Calculated properties

According to r²SCAN+rVV10, orthorhombic Cu2GeTe3(010)/cubic CuCl(110) has a smallest cross-interface atomic separation of 2.33 angstrom and an interface dipole of -0.23 eV.
According to r²SCAN+rVV10, cubic V3Ge(111)/rhombohedral Ba2NF(0001) has a smallest cross-interface atomic separation of 1.92 angstrom and an interface dipole of 1.33 eV.
At the r2SCAN meta-GGA level, ZrW2 on H-terminated diamond(111) shows an areal energy density of the interface of 1.89 J/m^2.
At the r²SCAN+rVV10 level, P63/mmc Ru(0001) on Immm Sr2PdO3(001) shows a smallest cross-interface atomic separation of 2.28 angstrom and an interface dipole of 2.67 eV.
According to r2SCAN meta-GGA, the Si(110)/Sc5Si3 interface, with P segregation has an areal energy density of the interface of 0.18 J/m^2.
At the r²SCAN with HSE06 band edges level, the CdTe(001)/Be interface (remark: this method failed a lab check: a barrier's change between two contacts on one III–V crystal; this method failed a lab check: a barrier's change between two nitrides or other such compounds on Si or Ge) shows an n-type barrier height of 0.47 eV and a p-type barrier height of 0.77 eV.
According to r²SCAN with HSE06 band edges, the AlN(0001)/Sc5Pb3 interface (remark: this method failed its lab check) has an n-type barrier height of 2.10 eV and a p-type barrier height of 3.50 eV.
According to r2SCAN meta-GGA, the largely disordered Al3Ru/a-HfO2 interface, interfacial oxygen 4.5 nm⁻² (remark: a learned potential made the glass; this method failed its lab check) has an eWF of 3.829 eV.
According to r²SCAN with HSE06 band edges, VPd2 on AlAs(110) (remark: this method failed its lab check) has an n-type barrier height of 0.99 eV and a p-type barrier height of 1.00 eV.
According to r²SCAN with HSE06 band edges, the β-Ga2O3(001)/NbRh interface (remark: this method failed its lab check) has an n-type barrier height of -0.07 eV and a p-type barrier height of 4.25 eV.
According to r²SCAN+rVV10, orthorhombic CaAg(001)/orthorhombic Bi2SiO5(100) has a smallest cross-interface atomic separation of 2.18 angstrom and an interface dipole of -0.35 eV.
According to r²SCAN with HSE06 band edges, Zr2Si on Si(001), with segregated Ca (remark: this method failed its lab check) has an n-type barrier height of 0.35 eV and a p-type barrier height of 0.77 eV.